{"compound": "AgYS2", "space_group": "#19", "method": "MACE-MPA-0 (machine-learned potential)", "polycrystalline shear modulus in the Voigt-Reuss-Hill approximation [GPa]": 23.78, "aggregate Young's modulus Y (VRH) [GPa]": 62.63, "ν_VRH": 0.317}
{"compound": "Pd2SrP4", "space_group": "#139", "system": "(100) surface plane, 3.4 Å thick film", "method": "mBEEF", "mean density of states in a window of roughly ±0.2 eV centred on E_F [states/eV per atom]": 0.365}
{"compound": "NiY2Si2", "system": "(001) film, ~9 Å thick, indexed on the ordered crystal's axes, outermost Y replaced by Lu", "method": "r2SCAN meta-GGA", "mean density of states in a window of roughly ±0.2 eV centred on E_F [states/eV per atom]": 0.404}
{"compound": "Pd14MnW", "space_group": "#123", "system": "v_Pd⁰ defect (site 2 of 5), supercell of 32 atoms", "method": "r2SCAN+rVV10", "mean density of states in a window of roughly ±0.4 eV centred on E_F [states/eV per atom]": 1.004, "degree of spin polarisation around E_F [%]": -3.86, "cell spin magnetic moment [μB]": 9.309, "highest spin magnetic moment among all atomic sites [μB]": 4.214}
{"compound": "ZnCrZr2", "space_group": "#123", "system": "Fe_Cr defect, site fraction 1/8", "method": "DFT (PBEsol)", "substitution energy [eV]": -0.9}
{"compound": "Sc5AsSe4", "space_group": "#71", "method": "r2SCAN meta-GGA", "a-axis length [angstrom]": 3.869, "lattice parameter b [angstrom]": 5.452, "unit-cell edge length c [angstrom]": 19.34}
{"compound": "YAgSSe", "space_group": "R-3m", "method": "r2SCAN+D3(BJ)", "electron effective mass [m₀]": 0.35}
{"compound": "Ga6CrLa2", "space_group": "#225", "system": "(110) surface plane, 12.6 Å thick film", "method": "DFT (PBEsol)", "remark": "not the ground state", "computed bandgap energy [eV]": 0.0}
{"compound": "ordered W0.5Mo0.5C", "space_group": "#44", "system": "Si_C defect (next to 4 Mo and 2 W), site fraction 1/16", "method": "r2SCAN+SOC", "remark": "doubtful: it includes the strain energy of another functional's geometry", "substitution energy [eV]": 3.1}
{"compound": "PdZnIn4", "space_group": "P4/mmm", "system": "(101) surface, 14.8 Å film", "method": "EV93", "electron work function [eV]": 3.5}
{"compound": "Hf2Ti5C2N5", "space_group": "#2", "system": "v_N⁰ defect (next to 6 Ti), supercell of 28 atoms", "method": "HISS+SOC", "mean density of states in a window of roughly ±0.4 eV centred on E_F [states/eV per atom]": 0.256}
{"compound": "Ti5NaSe8", "space_group": "#12", "system": "v_Se⁰ defect (site 3 of 4), 28-atom simulation cell, with respect to the elemental phases", "method": "DFT-LDA", "remark": "doubtful: it includes the strain energy of another functional's geometry", "E_f [eV]": 3.8}
{"compound": "Au12CuIn3", "space_group": "Amm2", "system": "neutral Au vacancy (site 1 of 7), 32-atom cell", "method": "vdW-DF3-opt1", "mean density of states in a window of roughly ±0.4 eV centred on E_F [states/eV per atom]": 0.325}
{"compound": "Zr7Te", "space_group": "#225", "system": "P_Te defect, site fraction 1/4", "method": "HSE06 hybrid DFT", "mean density of states in a window of roughly ±0.4 eV centred on E_F [states/eV per atom]": 0.939}
{"compound": "RhV8", "space_group": "#139", "system": "Hf_V defect (next to 8 V), site fraction 1/24", "method": "r2SCAN meta-GGA", "a-axis length [angstrom]": 8.988, "unit-cell edge length c [angstrom]": 3.009, "average bond length at the dopant site (8 nearest neighbors) [angstrom]": 2.708, "atomic volume change ΔΩ/Ω_0 [%]": 2.267}
{"compound": "GeC (germanium carbide)", "space_group": "#136", "method": "PET-OMat-S (machine-learned potential)", "incompressibility [GPa]": 153}
{"compound": "layered MoLiO2", "space_group": "#166", "method": "PET-MAD-S 1.6 (machine-learned potential)", "mean atomic volume [Å^3/atom]": 9}
{"compound": "InPd5Ge", "space_group": "#123", "system": "Zn_Pd defect (12-fold site), site fraction 1/20", "method": "rev-vdW-DF2", "remark": "doubtful: it includes the strain energy of another functional's geometry", "substitution energy [eV]": -0.2}
{"compound": "Al4CuPd2", "space_group": "#123", "system": "Ge_Al defect, site fraction 1/16", "method": "r2SCAN meta-GGA", "substitution energy [eV]": 1.1}
{"compound": "AlAg2La8", "space_group": "#12", "system": "(010) surface plane, 7.7 Å thick film", "method": "r2SCAN+SOC", "computed bandgap energy [eV]": 0.0}
{"compound": "CsHSe", "space_group": "#160", "system": "v_Se⁰ defect, supercell of 36 atoms", "method": "SCAN+rVV10", "computed largest energy gap near the Fermi level [eV]": 2.585, "computed HOMO-LUMO gap [eV]": 2.585}
{"compound": "NaBTiO4", "space_group": "#82", "method": "r2SCAN+D3(BJ)-ATM", "electron effective mass [m₀]": 4.44}
{"compound": "4Ha-niobium diselenide", "method": "GFN1-xTB (tight binding)", "mean density of states in a window of roughly ±0.4 eV centred on E_F [states/eV per atom]": 1.115}
{"compound": "Mg2TeCl2", "space_group": "R-3m", "method": "MACE-MPA-0+D3(BJ) (machine-learned potential)", "C44 [GPa]": 5.27, "ν_VRH": 0.249}